DFT results

In2Ga2SSe3 [P3m1], +1.5% uniaxial strain along [1-100] by PBE+D3(BJ) => lattice parameter along the a axis 3.892 Å, c 16.10 Å, ρ 5.064 g cm⁻³, avg. NN distance rNN 2.544 Å, minimum first-shell distance around In 2.621 Å, longest In bond length in the first coordination shell 2.627 Å
Bi2FeAlO6 [R3, no. 146], ε_biax = +0.8% in the (11-20) plane by MACE-MPA-0 (machine-learned potential) => volume per atom 12 Å³ per atom